DFT results

HSE run on Co2Fe8MnNi in Pmm2, no. 25, in the unit cell of MnFe8Pt2Ni (remark: doubtful: the cell isn't fully relaxed) finished: calculated band-gap energy = 0.00 eV
HSE06+D3(BJ) run on C3H6N2S in P2_1/c, no. 14, at 1 GPa (remark: doubtful: the cells may differ in a second way, such as a distortion that only some of them made, so their differences needn't come from the stated change; without LO-TO splitting) finished: highest Γ-point phonon frequency = 3592 cm^-1
revTPSS run on Mg2O6TiZr in P4/mmm, no. 123 finished: volume per atom = 12.6 Å^3/atom
TASK run on Bi2Ni2Pd2Sb2Zr3 in Pm, no. 6 finished: electronic DOS in a window of about ±0.4 eV centered on the Fermi energy = 0.384 states/eV per atom
PET-MAD-S 1.6 (machine-learned potential) run on RaPb2P2 in P-3m1 finished: single-crystal elastic constant C11 = 47.77 GPa, single-crystal elastic constant C12 = 50.46 GPa, single-crystal elastic constant C13 = 20.12 GPa, single-crystal elastic constant C33 = 42.82 GPa, single-crystal elastic constant C44 = 20.91 GPa
GGA-PBEsol run on NbO8Ru3 in C2/m, no. 12, (001) plane strained biaxially by +2% finished: electronic DOS in a window of about ±0.4 eV centered on the Fermi energy = 0.700 states/eV per atom, ΔE vs. the undeformed cell = 5.561 meV/atom, mean in-plane stress (negative in compression) = 4.527 GPa
rVV10 run on 2H-molybdenum ditelluride in P6_3/mmc, no. 194, [11-20]–[0001] shear strain: +3% finished: ΔE vs. the undeformed cell = 1.185 meV/atom, shearing stress (τ) = 0.455 GPa
vdW-DF-cx run on Ba2IrO4 in P2/m finished: magnetic moment = 0.10 μB per atom
PET-OMat-S (machine-learned potential) run on AgCu2PTe4 in Aem2, no. 39 finished: transverse sound velocity vt of the polycrystalline aggregate = 1.542 km/s, Debye temperature ΘD from the average sound velocity = 171.2 K
PBEsol+DMFT run on Y2Co5P2 in P4/mmm, -3% biaxial strain in the (001) plane finished: maximum PM-phase persistent d-shell moment = 0.364 μB, largest unscreened (instantaneous) d-shell local moment = 1.439 μB, quasiparticle mass enhancement = 1.485
HLE17 run on Bi2Ir2O7 in Fd-3m finished: electronic DOS in a window of about ±0.4 eV centered on the Fermi energy = 0.371 states/eV per atom
PET-OMat-S (machine-learned potential) run on NiPd6Sn in P4/mmm, no. 123 finished: volume per atom = 15.4 Å^3/atom
r²SCAN+D3(BJ) run on Cl6Li2Te in P-31m, no. 162, +3% uniaxial deformation along [1-100] finished: volume per atom = 23.2 Å^3/atom
r²SCAN run on AgMnS4Ti in Imma, no. 74, (001) plane strained biaxially by +1.5% finished: maximum first-shell Mn–neighbour separation r_max = 2.581 Å, out-of-plane strain normal to (001) = -2.374 %
GGA-PBEsol run on IrMg3O6 in R-3, no. 148 (remark: doubtful: two programs disagree under PBEsol) finished: R at 589 nm = 31.02 %, imaginary part of the refractive index at 589 nm = 1.583, imaginary part of the refractive index at 193 nm = 1.317
BEEF-vdW run on NiAs-type PtSn finished: electronic DOS in a window of about ±0.2 eV centered on the Fermi energy = 0.415 states/eV per atom, mean Fermi velocity ⟨vF⟩ = 8.864 10⁵ m/s
GGA-PBEsol run on Au6TiY2 in P6/mmm, no. 191 finished: volume per atom = 19.2 Å^3/atom
r²SCAN run on C2Ga4SSe in I-4, no. 82, in the unit cell of Al4C2SSe finished: Debye temperature ΘD from the average sound velocity = 474.7 K
PET-MAD-S 1.6 (machine-learned potential) run on PbYZn in P6_3/mmc, no. 194, (11-20) plane strained biaxially by -2.25% finished: volume per atom = 23.2 Å^3/atom
r²SCAN+D3(BJ) run on Ga2TeSe in P3m1 finished: average electron effective mass = 0.14 m_e
AM05 run on MoRb4S4 in P-43m, no. 215 finished: volume per atom = 33.8 Å^3/atom
r²SCAN+D3(BJ) run on GeTe2 in P21/c finished: enthalpy of formation = -0.02 eV per atom
HSE run on In2Ga3P5 in Imm2, +1.6% biaxial strain in the (100) plane finished: average electron effective mass = 0.10 m_e
SevenNet-l3i5 (machine-learned potential) run on MnPt7 in Cmmm, no. 65, (001) plane strained biaxially by -1.5% finished: volume per atom = 15.2 Å^3/atom